Simulation summary

1. ZnPbSn<sub>2</sub>P<sub>3</sub>Sb in P1, #1, +1% (100) biaxial strain, out-of-plane dimension fixed: GAM energy relative to the unstrained structure 1.406 meV atom⁻¹, ⟨σ<sub>∥</sub>⟩ (tension positive) 0.835 GPa